HSE06 predicts that gallium-site platinum in zinc-blende GaAs (F-43m) (q = +1, S = 1, approx. Cs point group) (remark: the ground state is unsure; sensitive to the k-mesh) has a combined contribution of all arsenic atoms to the net spin magnetisation of 1.08 electrons, a combined contribution of all gallium atoms to the net spin magnetisation of 0.31 electrons and a combined contribution of all platinum atoms to the net spin magnetisation of 0.61 electrons.